Simulation summary

Compound & System & Method & Remark & EB(Hf 4f7/2) (adsorbate-free surface E_vac = 0, calibrated to one experimental line) [eV] \\
\hline
clean (001) face of HfO2 in the monoclinic phase & surface Hf atom (bonded to 5 O, and to O of the adsorbate; 0.9 Å below the adsorbate-free surface's top heavy atom; one of 2 alike) beside reacted EtOH (split into C2H5O (on Hf) and H (on O)), adsorbed at a surface density of 0.95 × 10¹⁴ per cm² & PBEsol ΔSCF on r²SCAN+rVV10 geometries & its lab check passed, but had no case like this; the surface is metastable, as it has a lower form; its calibration, in a metal, may not carry over; other products may be lower; less sure for a transition metal in a compound & 21.81 \\